Computed values

CaH2 (space group P4_2/mnm) by HSE12 (remark: doubtful: it includes the strain energy of another functional's geometry) → E − E(Pnma) 109.1 meV atom⁻¹